DFT results

ωB97M-V//r²SCAN+rVV10 run on AlMe3 adsorbed on amorphous Si3N4 with 4.3 F and 4.3 NH per nm², coverage 0.86 per nm², intact (remark: not checked against measurements; one small patch, and a learned potential made the glass; the surface is metastable, as it has a lower form) finished: energy of adsorption from one-half of an isolated hexamethyldialuminum molecule = -0.59 eV
RPBE run on Mn solute atom at a CSL interface of Cu(111) and W(110), one solute atom per 1.11 nm², matched at 10:8 surface cells, rotated by 5.3°, W strained by -0.3% and -2.3% (remark: the same calculation in r2SCAN missed its lab check; an idealized interface, with no sites tried inside the W; the conductor would break within itself first) finished: effect of solute on work of separation, per solute atom, Rice-Wang (positive = cohesion-enhancing, negative = embrittling), W-side fracture surface carrying the solute = 0.18 eV
optB88-vdW//rev-vdW-DF2 run on reaction Al(N(CH3)2)* + H* → Al* + HN(CH3)2* on Al-terminated θ-CuAl2(001) (remark: the same calculation in rev-vdW-DF2 missed its lab check; the saddle is only one stage's, and another may be higher; DFT didn't follow the whole path) finished: activation energy relative to the separately adsorbed reactants = 1.40 eV
GGA-PBEsol run on HfO₂ in the tetragonal P42/nmc structure with Pb replacing 3.12% of the cations, charge-balanced by vacancies on 1.56% of the O sites, stress-free, one quasi-random Hf31PbO63 cell (remark: the same calculation in r2SCAN+rVV10 missed its lab check; the tetragonal cell is distorted, and is tetragonal only on average) finished: mean static relative permittivity at constant strain = 29.8, smallest principal static relative permittivity, strain-clamped = 24.2, intermediate principal value of the clamped static dielectric tensor = 32.0, ε_max^S (static, largest principal value) = 33.2
r²SCAN run on a-InGaZnO₄ (low density, 5.53 g/cc), O atom (bonded to 1 Ga and 2 Zn; 3.73 Å from the defect) at an O vacancy (charge +2; the missing O was bonded to 2 In and 1 Zn; nearest metals In at 2.2 Å, In at 2.4 Å, Zn at 2.6 Å, Zn at 3.7 Å and Zn at 3.7 Å) (remark: such values missed their lab check; a learned potential made the glass) finished: ¹⁷O QCC (C_Q) = 5.20 MHz, η (EFG) = 0.29
CCSD(T)//PBE0-D3(BJ) run on the gas-phase reaction SiF3(OtBu) → SiF3(OH) + Me2C=CH2 (remark: not checked against measurements) finished: ΔH_rxn at 298 K = 62.2 kJ/mol
rev-vdW-DF2 run on AlCl₃ adsorbed on the Mo(321) surface (remark: some starts fell apart, so it may be short-lived) finished: shortest Al–Mo bond length between adsorbate and surface = 2.59 Å, shortest Cl–Mo bond length between adsorbate and surface = 2.60 Å, longest Al-Cl bond length in the adsorbate = 2.39 Å
HSE run on wurtzite GaN with Er on 41.7% of the cation sites, stress-free, one quasi-random Ga28Er20N48 cell (remark: not checked against measurements) finished: c-axis longitudinal acoustic velocity with piezoelectric stiffening = 5.42 km/s
RPBE run on half-Heusler CuMgSn (remark: not checked against measurements) finished: ρ₀λ product (constant mean free path approximation) = 11.2 ×10⁻¹⁶ Ω m²
HSE06-D3(BJ)//r²SCAN+rVV10 with a CCSD(T) cluster correction run on α-cristobalite SiO2(101) with 4.9 single silanols per nm², reaction O-MoCl4* + AlMe3 → O-MoMeCl3* + AlMe2Cl (ligand swap with a co-reactant; following O-H* + MoCl5 → O-MoCl4* + HCl; the grafted Mo is bonded to one O of the surface), 1.63 nm² cell (remark: not checked against measurements; no saddle was found; the barrier from the intact adsorbed state is unknown) finished: max(Ej − Ei) over all states i and later states j of the reaction path, including the desorbed state = 0.24 eV
rev-vdW-DF2 run on surface reaction SiCl₃* → SiCl₂* + Cl* on the Ni-terminated δ-Ni₂Si(100) surface (axes b < a < c) (remark: not checked against measurements) finished: energy change of the surface reaction, each species adsorbed on its own = -0.22 eV
RPBE//rev-vdW-DF2 run on self-adsorbed atomic W on W(110), 1.14 nm² cell (remark: not checked against measurements; a forced packing, past saturation) finished: mean formation energy per adsorbate at 15.8 per nm², against W(s) = 0.62 eV